Computed values

Formula & Case & Functional & Remark & Result \\
\hline
hydroxylated monoclinic ZrO2 (-111) surface with a bridging OH density of 4.5 nm⁻² & reaction O-H* + HfCp(OMe)3 → O-Hf(OMe)3* + CpH (HfCp(OMe)3 = (cyclopentadienyl)trimethoxohafnium), 1.33 nm² supercell, gas pressure 10 Pa & transition-state theory on rev-vdW-DF2//r2SCAN+rVV10 & this method missed its lab check on sticking probabilities; includes a rearrangement of the surface & activation energy for reaction out of the adsorbed state from the Arrhenius equation at 250 °C 0.60 eV; log k (base 10, k in s⁻¹) for the surface reaction from the adsorbed state at 250 °C 8.5 \\
bare (0001) face of ruthenium & reaction RuO4 → RuO3* + O* at a full inhibitor layer of 3-hexyne (bound by hexyne → C6H9* + ½ H2; 3.2 per nm²), less one molecule per cell,, 1.57 nm² supercell, gas pressure 10 Pa & transition-state theory on r2SCAN+rVV10 & not checked against measurements; from a constrained structure, not a true saddle; with estimated vibrations & activation energy for reaction out of the adsorbed state from the Arrhenius equation at 250 °C 0.17 eV; log10 of the attempt frequency for reaction from the adsorbed state in s⁻¹ at 250 °C 13.2; log k (base 10, k in s⁻¹) for the surface reaction from the adsorbed state at 250 °C 11.6; base-10 logarithm of the reactive sticking coefficient, 250 °C 0.0 \\
bare (110) face of tungsten & reaction Hf(MeCp)2Me(OMe) → C14H19HfO* + H* (by C-H scission; Hf(MeCp)2Me(OMe) = methoxo(methyl)bis(methylcyclopentadienyl)hafnium) at a full inhibitor layer of ethanol (bound by EtOH → C2H5O* + ½ H2; 6.7 per nm²), less one molecule per cell,, 1.48 nm² supercell, gas pressure 10 Pa & transition-state theory on optB88-vdW//r2SCAN+rVV10 & not checked against measurements; the reference layer relaxed to a lower form; with estimated vibrations & activation energy for reaction out of the adsorbed state from the Arrhenius equation at 250 °C 2.02 eV; log k (base 10, k in s⁻¹) for the surface reaction from the adsorbed state at 250 °C -8.8; base-10 logarithm of the reactive sticking coefficient, 250 °C -20.5 \\
a-SiO2 (4.1 OH/nm²) & reaction O-H* + HfCp(OMe)3 → O-Hf(C5H5)(OMe)2* + MeOH (HfCp(OMe)3 = (cyclopentadienyl)trimethoxohafnium), 1.45 nm² supercell, gas pressure 10 Pa & transition-state theory on r2SCAN+rVV10 & this method missed its lab check on sticking probabilities; one patch of a glass that a learned potential made; the slab has a lower form & activation energy for reaction out of the adsorbed state from the Arrhenius equation at 250 °C 0.23 eV; log10 of the attempt frequency for reaction from the adsorbed state in s⁻¹ at 250 °C 12.6; log k (base 10, k in s⁻¹) for the surface reaction from the adsorbed state at 250 °C 10.4; log10 of the reverse rate constant in s⁻¹ at 250 °C 7.0; base-10 logarithm of the reactive sticking coefficient, 250 °C 0.0 \\
bare Co(0001) & reaction Hf(NMe2)4 → C8H23HfN4* + H* (by C-H scission; Hf(NMe2)4 = tetrakis(dimethylamido)hafnium) at a full inhibitor layer of (dimethylamino)trimethylsilane (bound by SiMe3(NMe2) → SiC5H14N* + ½ H2; 2.0 per nm²), less one molecule per cell,, 1.47 nm² cell, gas at 10 Pa & transition-state theory on optB88-vdW//r2SCAN+rVV10 & not checked against measurements; an unconfirmed saddle; with estimated vibrations & activation energy for reaction out of the adsorbed state from the Arrhenius equation at 250 °C 0.66 eV; log k (base 10, k in s⁻¹) for the surface reaction from the adsorbed state at 250 °C 3.6; log10 of the reverse rate constant in s⁻¹ at 250 °C 1.9; base-10 logarithm of the reactive sticking coefficient, 250 °C -3.4 \\
bare (111) face of copper & reaction RuO4 → RuO3* + O* at a full inhibitor layer of acetic acid (bound by AcOH → C2H3O2* + ½ H2; 6.7 per nm²), less one molecule per cell,, 1.48 nm² supercell, gas pressure 10 Pa & transition-state theory on rev-vdW-DF2//r2SCAN+rVV10 & not checked against measurements; the inhibitors move aside, over an unknown barrier; with estimated vibrations & activation energy for reaction out of the adsorbed state from the Arrhenius equation at 250 °C 1.21 eV; log k (base 10, k in s⁻¹) for the surface reaction from the adsorbed state at 250 °C 1.5; log10 of the reverse rate constant in s⁻¹ at 250 °C 11.7; log10 of forward reaction events per site per second at 250 °C, disregarding the reverse reaction 1.5 \\
bare (110) face of molybdenum & reaction [CH3O3S]* + MoCl5 → Cl* + [CH3O3S]MoCl4* at a full inhibitor layer of methanesulfonic acid (bound by MeSO3H → CH3SO3* + ½ H2; 5.9 per nm²), 1.54 nm² supercell, gas pressure 10 Pa & transition-state theory on r2SCAN+rVV10 & not checked against measurements; each molecule is taken to wait as the bound ion; from a constrained structure, not a true saddle; includes a rearrangement of the surface; the adsorbed precursor is ionized, so this holds only at about one per cell; the top may be a constrained point on the way into the layer; with estimated vibrations & activation energy for reaction out of the adsorbed state from the Arrhenius equation at 400 °C 1.06 eV; log10 of the attempt frequency for reaction from the adsorbed state in s⁻¹ at 400 °C 12.0; log k (base 10, k in s⁻¹) for the surface reaction from the adsorbed state at 400 °C 4.0; log10 of forward reaction events per site per second at 400 °C, disregarding the reverse reaction 1.5 \\
Cu2O(100) with 5.6×10¹⁴ cm⁻² bridging OH (copper native oxide model) & reaction butanal → butanal* (bound by its C and its O), 1.43 nm² supercell, gas pressure 10 Pa & transition-state theory on r2SCAN+rVV10 & this method missed its lab check on sticking probabilities & activation energy for reaction out of the adsorbed state from the Arrhenius equation at 250 °C 0.77 eV; log10 of the attempt frequency for reaction from the adsorbed state in s⁻¹ at 250 °C 11.7; log k (base 10, k in s⁻¹) for the surface reaction from the adsorbed state at 250 °C 4.4; log10 of the reverse rate constant in s⁻¹ at 250 °C 4.5; log10 of forward reaction events per site per second at 250 °C, disregarding the reverse reaction -1.9 \\
amorphous HfO2 with 6.7 OH per nm² & reaction C2H5O* + H2O → EtOH + OH* at a full inhibitor layer of ethanol (bound by EtOH + OH* → C2H5O* + H2O; 5.9 per nm²), 1.19 nm² cell, gas at 10 Pa & transition-state theory on optB88-vdW//r2SCAN+rVV10 & r2SCAN+rVV10 missed its lab check on layers' densities and losses; one patch of a glass that a learned potential made; the reference surface relaxed to a lower form & activation energy for reaction out of the adsorbed state from the Arrhenius equation at 250 °C 0.64 eV; log k (base 10, k in s⁻¹) for the surface reaction from the adsorbed state at 250 °C 6.8; log10 of the reverse rate constant in s⁻¹ at 250 °C 12.1; Arrhenius activation energy of the gaseous product's desorption step, 250 °C 0.62 eV; log10 of the desorption rate constant of the gaseous product in s⁻¹ at 250 °C 11.5; base-10 logarithm of the reactive sticking coefficient, 250 °C -1.2 \\
amorphous Si3N4 with 4.3 NH2 and 4.3 NH per nm² & reaction [C5H7O2]* + Mo(CO)6 → [C5H7O2]Mo(CO)5* + CO at a full inhibitor layer of acetylacetone (enol) (bound by Hacac + NH2* → C5H7O2* + NH3; 3.4 per nm²), 1.16 nm² cell, gas at 10 Pa & transition-state theory on r2SCAN+rVV10 & not checked against measurements; its edge-sharing tetrahedra may be unusually reactive; one patch of a glass that a learned potential made; the slab has a lower form; with estimated vibrations & activation energy for reaction out of the adsorbed state from the Arrhenius equation at 250 °C 1.14 eV; log10 of the attempt frequency for reaction from the adsorbed state in s⁻¹ at 250 °C 13.2; log k (base 10, k in s⁻¹) for the surface reaction from the adsorbed state at 250 °C 2.2; log10 of the reverse rate constant in s⁻¹ at 250 °C 9.3; base-10 logarithm of the reactive sticking coefficient, 250 °C -10.4 \\
bare (111) face of platinum & reaction Mo(NMe2)4 → C8H23MoN4* + H* (by C-H scission; Mo(NMe2)4 = tetrakis(dimethylamido)molybdenum), 1.07 nm² supercell, gas pressure 10 Pa & transition-state theory on rev-vdW-DF2//r2SCAN+rVV10 & this method missed its lab check on sticking probabilities; with estimated vibrations & activation energy for reaction out of the adsorbed state from the Arrhenius equation at 250 °C 0.69 eV; log k (base 10, k in s⁻¹) for the surface reaction from the adsorbed state at 250 °C 7.4; log10 of the reverse rate constant in s⁻¹ at 250 °C 5.8 \\
bare TiN(100) surface & reaction [C4H9S]* + Mo(cht)(CO)3 → [C4H9S]Mo(cht)(CO)2* + CO (Mo(cht)(CO)3 = tricarbonyl(cycloheptatriene)molybdenum) at a full inhibitor layer of butanethiol (bound by BuSH → C4H9S* + ½ H2; 5.6 per nm²), less one molecule per cell,, 1.78 nm² supercell, gas pressure 10 Pa & transition-state theory on optB88-vdW//r2SCAN+rVV10 & not checked against measurements; a higher saddle may lie on the way; from a constrained structure, not a true saddle; the reference layer relaxed to a lower form; the true top may be higher; with estimated vibrations & activation energy for reaction out of the adsorbed state from the Arrhenius equation at 250 °C 3.00 eV; log k (base 10, k in s⁻¹) for the surface reaction from the adsorbed state at 250 °C -18.1; base-10 logarithm of the reactive sticking coefficient, 250 °C -30.0 \\
amorphous WO3 with an OH density of 4.1 nm⁻², as a model of native W oxide & reaction O-H* + MoO2Cl2 → O-MoO2Cl* + HCl, 1.46 nm² supercell, gas pressure 10 Pa & transition-state theory on r2SCAN+rVV10 & this method missed its lab check on sticking probabilities; a lower path may exist; one patch of a glass that a learned potential made; other bonds change too & activation energy for reaction out of the adsorbed state from the Arrhenius equation at 250 °C 0.37 eV; log10 of the attempt frequency for reaction from the adsorbed state in s⁻¹ at 250 °C 12.0; log k (base 10, k in s⁻¹) for the surface reaction from the adsorbed state at 250 °C 8.5; log10 of the reverse rate constant in s⁻¹ at 250 °C 11.1; base-10 logarithm of the reactive sticking coefficient, 250 °C -2.3 \\
bare C54 TiSi2(001) surface & reaction HfCl4 → HfCl3* + Cl* at a full inhibitor layer of acetic acid (bound by AcOH → C2H3O2* + H*; 3.2 per nm²), 1.57 nm² supercell, gas pressure 10 Pa & transition-state theory on rev-vdW-DF2//r2SCAN+rVV10 & not checked against measurements; from a constrained structure, not a true saddle; the slab has a lower form; with estimated vibrations & activation energy for reaction out of the adsorbed state from the Arrhenius equation at 250 °C 0.56 eV; log k (base 10, k in s⁻¹) for the surface reaction from the adsorbed state at 250 °C 7.7; log10 of the reverse rate constant in s⁻¹ at 250 °C 9.9; log10 of forward reaction events per site per second at 250 °C, disregarding the reverse reaction 4.1 \\
a-Al2O3 (7.2 OH/nm²) & reaction [C2H3O2]* + Ru(tmm)(CO)3 → [C2H3O2]Ru(tmm)(CO)2* + CO (Ru(tmm)(CO)3 = tricarbonyl(trimethylenemethane)ruthenium) at a full inhibitor layer of acetic acid (bound by AcOH + OH* → C2H3O2* + H2O; 5.4 per nm²), less one molecule per cell,, 1.11 nm² supercell, gas pressure 10 Pa & transition-state theory on ωB97M-V//r2SCAN+rVV10 & not checked against measurements; an unconfirmed saddle; one patch of a glass that a learned potential made; the reference layer relaxed to a lower form; the slab has a lower form; with estimated vibrations & activation energy for reaction out of the adsorbed state from the Arrhenius equation at 250 °C 1.81 eV; log k (base 10, k in s⁻¹) for the surface reaction from the adsorbed state at 250 °C -5.5; log10 of the reverse rate constant in s⁻¹ at 250 °C 4.4; base-10 logarithm of the reactive sticking coefficient, 250 °C -18.0 \\
amorphous TiO2 with 4.1 OH per nm² & reaction O-H* + MoO2(acac)2 → O-MoO2(acac)* + Hacac (MoO2(acac)2 = bis(acetylacetonato)dioxomolybdenum), 1.46 nm² cell, gas at 10 Pa & transition-state theory on ωB97M-V//r2SCAN+rVV10 & r2SCAN+rVV10 missed its lab check on sticking probabilities; a lower path may exist; a lower, reacted state exists; one patch of a glass that a learned potential made; the saddle may be that of another motion; with estimated vibrations & activation energy for reaction out of the adsorbed state from the Arrhenius equation at 250 °C 0.87 eV; log k (base 10, k in s⁻¹) for the surface reaction from the adsorbed state at 250 °C 4.6; log10 of the reverse rate constant in s⁻¹ at 250 °C 5.8; base-10 logarithm of the reactive sticking coefficient, 250 °C -0.6 \\
Mo native oxide, modeled as a-MoO3 with 4.1 OH/nm² & reaction MoOCl4 → MoOCl3* + Cl*, 1.46 nm² supercell, gas pressure 10 Pa & transition-state theory on ωB97M-V//r2SCAN+rVV10 & r2SCAN+rVV10 missed its lab check on sticking probabilities; from a constrained structure, not a true saddle; one patch of a glass that a learned potential made; with estimated vibrations & activation energy for reaction out of the adsorbed state from the Arrhenius equation at 250 °C 0.74 eV; log k (base 10, k in s⁻¹) for the surface reaction from the adsorbed state at 250 °C 5.3; log10 of the reverse rate constant in s⁻¹ at 250 °C 6.1; log10 of forward reaction events per site per second at 250 °C, disregarding the reverse reaction -0.2 \\
a-Ta2O5 (4.7 OH/nm²) & reaction O-H* + Ru(tmm)(CO)3 → O-Ru(CO)3(tmm·H)* (Ru(tmm)(CO)3 = tricarbonyl(trimethylenemethane)ruthenium) at a full inhibitor layer of trimethoxy(propyl)silane (bound by Si(nPr)(OMe)3 + H* → SiC5H13O2* + CH4O; 1.6 per nm²), less one molecule per cell,, 1.27 nm² supercell, gas pressure 10 Pa & transition-state theory on optB88-vdW//r2SCAN+rVV10 & not checked against measurements; one patch of a glass that a learned potential made; the slab has a lower form; with estimated vibrations & activation energy for reaction out of the adsorbed state from the Arrhenius equation at 250 °C 0.98 eV; log k (base 10, k in s⁻¹) for the surface reaction from the adsorbed state at 250 °C 3.4; log10 of the reverse rate constant in s⁻¹ at 250 °C 1.0; log10 of forward reaction events per site per second at 250 °C, disregarding the reverse reaction -3.3 \\
H/Si0.5Ge0.5(100)-(2×1) (two H per dimer, one on each atom) & reaction Ge-H* + SiH4 → Ge-SiH3* + H2, 1.22 nm² supercell, gas pressure 10 Pa & transition-state theory on ωB97M-V//r2SCAN+rVV10 & r2SCAN+rVV10 missed its lab check on sticking probabilities; one random arrangement of the alloy & activation energy for reaction out of the adsorbed state from the Arrhenius equation at 250 °C 2.34 eV; log k (base 10, k in s⁻¹) for the surface reaction from the adsorbed state at 250 °C -10.6; log10 of the reverse rate constant in s⁻¹ at 250 °C -13.1; base-10 logarithm of the reactive sticking coefficient, 250 °C -22.7 \\